At the PET-OMAD-S+D3(BJ) (machine-learned potential) level, Rb2SbSeCl5 (I4mm) (+2.25% shear strain between [110] and [001]) shows an energy difference ΔE with respect to the unstrained lattice of 0.581 meV per atom and a shear stress σs of 0.291 GPa.
At the PET-OMat-S (machine-learned potential) level, monoclinic Cu₂SiS₃ (strained +3.6% in shear between [100] and [010]) shows an energy difference ΔE with respect to the unstrained lattice of 2.749 meV per atom and a shear stress σs of 1.369 GPa.